DFT results

Q: What does HSE06@PBE give for LiSrSbS3 (P21/c)?
A: The calculated smallest direct gap is 2.329 eV.

Q: What does PBEsol give for the (001) surface of TiGeO4 (P21/c) (9.8 Å film)?
A: The calculated smallest direct gap is 1.983 eV.